Computed values

DFT-LDA gives Ag2ZnSnO4 (space group P-3m1) a volume per atom of 13.4 Å³ per atom.

PET-OMat-S (machine-learned potential) predicts that ordered AlAs0.5Sb0.5 (space group P3m1) (+4.5% [1-100] uniaxial strain, lateral dimensions fixed) has a lowest optical phonon frequency at Γ (imaginary shown as negative) of 59.20 cm^-1.

DFT (PBE) gives CrF2 (space group P42/mnm) (remark: not the ground state) a magnetic moment per atom of 0.00 μ_B/atom.

PBE+D3(BJ) gives monoclinic InSe (space group C2/m) (biaxially strained by +2.25% in the (010) plane, cell otherwise fixed) a lowest optical phonon frequency at Γ (imaginary shown as negative) of 51.85 cm^-1.